{"formula": "amorphous SiO2 surface bearing 4.1 OH groups per nm²", "case": "reaction [CH2O3S]H* + RuO4 → [CH2O3S]ORuO2(OH)* at a full inhibitor layer of methanesulfonic acid (bound by MeSO3H + OH* → CH3SO3* + H2O; 3.4 per nm²), 10 Pa gas pressure, 1.45 nm² cell", "xc": "transition-state theory on r²SCAN+rVV10", "remark": "not checked against measurements; an unconfirmed saddle; one patch of a glass that a learned potential made; the slab has a lower form; with estimated vibrations", "log10 of the net rate per site in s⁻¹, ignoring competing reactions (150 °C)": -10.2, "log10 of the net rate per site in s⁻¹, ignoring competing reactions (250 °C)": -8.2, "log10 of the net rate per site in s⁻¹, ignoring competing reactions (350 °C)": -6.9}